Computed values

DD-RSH-CAM gives a Mg interstitial (Mg_i) in ordered GeSe0.25S0.75 in P-1 (an ordered alloy) a distance from the Mg atom to its nearest neighbour, S (charge +2) of 2.39 Å.